Simulation summary

[r²SCAN] Cs₄RbK₃Cl₈ (space group R-3m, No. 166): r²SCAN bandgap excluding SOC = 5.62 eV
[r²SCAN] Fr2ZrS3 (space group Cmcm): r²SCAN bandgap excluding SOC = 2.20 eV
[r²SCAN] La(NO₃)₃ (space group P2₁/c, No. 14): r²SCAN bandgap excluding SOC = 3.84 eV
[r²SCAN] PbCuScSe₂S (space group Cmcm, No. 63): r²SCAN bandgap excluding SOC = 1.37 eV
[r²SCAN] C₁₀H₇BF₂ (space group P2₁/c, No. 14): r²SCAN bandgap excluding SOC = 2.68 eV
[r²SCAN] La2Cl3 (space group C2/m): r²SCAN bandgap excluding SOC = 0.36 eV
[r²SCAN] Lu3O4Br (space group Cmcm): r²SCAN bandgap excluding SOC = 4.76 eV
[r²SCAN] SrYb(CN2)Br2 (space group Cm): r²SCAN bandgap excluding SOC = 0.87 eV